DFT results

Mg2TiSiO6 (No. 146) | PBEsol | average electron effective mass 2.10 m₀
orthorhombic bismuth niobate, under +3% shear between [100] and [010] | r2SCAN (remark: doubtful) | average electron effective mass 1.09 m₀
Sr3Zr2SnO9 (No. 123) | PBE | average electron effective mass 0.42 m₀
HfSiO4 (hafnium silicate) (No. 46) | AM05 | average electron effective mass 2.22 m₀
α-bismuth triborate (No. 5), +2.25% equibiaxial strain in (100) | mBJ | average electron effective mass 1.26 m₀
Ca2GeO4 (calcium orthogermanate) (No. 55) | SCAN | average electron effective mass 0.40 m₀
SiGeN2O (No. 9), uniaxial strain ε = +2% along [100] | r2SCAN | average electron effective mass 0.41 m₀
15R-silicon carbide (No. 160), [0001] axis strained by +1%, remaining dimensions unchanged | GFN1-xTB (tight binding) | average electron effective mass 0.56 m₀ [expt.: unstrained SiC (15R, R3m): electron mass 1 m_e]